## SnCu₂Sr₂ (space group Immm, No. 71)
r²SCAN results
states at the Fermi level per eV per atom of its element (Sr 4d): 0.33
states at the Fermi level per eV per atom of its element (Cu 3d): 0.051
states at the Fermi level per eV per atom of its element (Sn 5s): 0.014
states at the Fermi level per eV per atom of its element (Sn 5p): 0.22

## FeFrTe₂ (space group Immm, No. 71)
r2SCAN+rVV10 results
formation energy: -0.64 eV per atom

## CaRh6As4 (space group P-6m2)
r²SCAN results
remark: metallic, and in good metals electrons carry most of the heat
electronic thermal conductivity by Wiedemann Franz at 300 K: 12 W/(m K)
bulk over shear modulus: 2.79
longitudinal sound speed: 5.43 km/s
transverse sound speed: 2.67 km/s
mean sound speed: 3.00 km/s
Debye temperature: 358 K
minimum lattice thermal conductivity: 0.96 W/(m K)

## Al₂GaGe (space group R3m, No. 160)
r²SCAN results
width of hyperbolic range: 0.00 eV
mean interband ε2 from 800 to 2500 nm: 38